| formula | symmetry | theory | SHC for spin along the spin-current direction (r2SCAN) [ħ/e S/cm] | σSH (r2SCAN) [ħ/e S/cm] |
|---|---|---|---|---|
| Hf3Al3C | Fd-3m | r²SCAN, intrinsic part, bands filled at 300 K | 0 | -842 |
| LuW3C | P4/mmm, No. 123 | r²SCAN, intrinsic part, bands filled at 300 K | 430 | -667 |